DFT results

| Compound | System | Method | Remark | Result |
|---|---|---|---|---|
| reaction Mo(CH2CHCH2)Cp(CO)2* → Mo(CH2CHCH)Cp(CO)2* + H* on Mo(110) precovered with 2.9 CH2CHCH2 per nm² | surface cell area 1.75 nm² | RPBE//rev-vdW-DF2 | the layer rearranges into a higher form than its reference, and a lower one may exist; the search may have missed a lower arrangement of the layer; only an estimate, as no saddle converged | ETS relative to the gas-phase reactant 1.32 eV; TS energy shift, covered minus clean surface, gas-referenced 2.79 eV |
| on Ru(0001), the step SiH3OC(CH3)(CHC(CH3)(O))(a) → acac(a) + SiH3(a) | acac: acetylacetonate | rev-vdW-DF2 | this method missed its lab check; it probably has a faster way to split; only an estimate, as no saddle converged; a reactant or product has no intact minimum | ETS relative to the gas-phase reactant -3.22 eV |